According to DFT-r2SCAN, Ga2AlSb3 (I-4m2) has a reciprocal of the direction-averaged inverse hole effective mass of 0.109 m_0, a modulus of rigidity (Hill average) of 33.91 GPa, a modulus of elasticity (Hill average) of 84.16 GPa, an elastic stiffness coefficient c11 of 105.1 GPa and an elastic stiffness coefficient c12 of 19.24 GPa.